First-principles data

GGA-PBEsol gives Nb diffusion along the (11-22)[1-100] symmetric tilt grain boundary in hcp Ru (remark: the same calculation in r2SCAN missed its lab check) a Nb–V pair migration energy along [1-100] (Ru sites) of 2.33 eV and a Nb–V pair migration energy along [11-2-3] (Ru sites) of 1.72 eV.